Within GGA-PBEsol, diffusion of the pair of substitutional Mg and a vacancy on Ni sites along the (110) twin boundary in MnP-type NiSi (remark: not checked against measurements; the defect's lowest form includes an antisite, and might come apart) is found to have an E_seg relative to the same defect in bulk NiSi (negative = bound) of -1.48 eV.